crystal & symmetry & case & method & remark & result \\
\hline
WMo₃ & P2/m & biaxially strained by +0.75% in the (001) plane & EAM (force field) & - & energy relative to the unstrained cell 2.648 meV/atom; mean in-plane stress, positive in tension 3.571 GPa \\
BaSrTi₂O₆ & I4mm & biaxially strained by -2.4% in the (001) plane & PBE & - & energy relative to the unstrained cell 12.16 meV/atom; mean in-plane stress, positive in tension -5.889 GPa \\
InGaAl₄N₆ & Cm & biaxially strained by +1.6% in the (100) plane & PET-OMAD-S+D3(BJ) (machine-learned potential) & - & energy relative to the unstrained cell 5.806 meV/atom; mean in-plane stress, positive in tension 5.131 GPa \\
marcasite-type FeSe2 & Pnnm & +2.4% uniaxial strain along [010] & PBEsol & doubtful & energy relative to the unstrained cell 8.383 meV/atom; uniaxial stress, positive in tension 6.986 GPa \\